DFT results

When intermetallic Nb5Cu [#123] is calculated with DFT (PBEsol), the elastic tensor component C33 is 264.9 GPa, the elastic tensor component C44 is 30.61 GPa, the Voigt-Reuss-Hill Poisson ratio ν_VRH is 0.393, the vL (polycrystal) is 5.182 km/s, the transverse wave speed cT in a polycrystalline solid is 2.177 km/s and the θD^el is 287.7 K.

We ran DFT (PBEsol) on the barium gold gallium germanide BaAu2GaGe [#119] and found that its elastic tensor component C33 is 96.65 GPa, its elastic tensor component C44 is 34.80 GPa and its Voigt-Reuss-Hill Poisson ratio ν_VRH is 0.343.